According to r2SCAN+rVV10, GeReF8 (Amm2, No. 38) has a net magnetic moment μ of 0.0 μB/atom. At the r2SCAN meta-GGA level, the iron nickel aluminum silicide FeNi3Al2Si2 (P21, No. 4) shows a net magnetic moment μ of 0.0 μB/atom.